TiTa2Si2C5 (P3m1), P3m1 chemical order, 20% hetero-pairs
functional: PBEsol
V/N: 12.2 Å³ per atom

Al3Ni4 (I4/mmm)
functional: PBEsol
V/N: 11.9 Å³ per atom

WTiZr2N4 (C2/m), (100)-plane biaxial strain: -0.5%
functional: r2SCAN
V/N: 10.8 Å³ per atom

Hg4Au3AgS4 (P-1)
functional: HSE06
V/N: 26.1 Å³ per atom